Calculated properties

Task: estimate the PET-MAD-S 1.6 (machine-learned potential) result for Na4In4Po3Te (Cm).
Answer: Voigt–Reuss–Hill shear modulus 10.28 GPa, modulus of elasticity (Hill average) 26.84 GPa, ν_VRH 0.306, longitudinal wave speed c_L in a polycrystal 2.597 km s⁻¹, polycrystalline shear wave velocity 1.373 km s⁻¹ and Debye temperature from elastic constants 142.3 K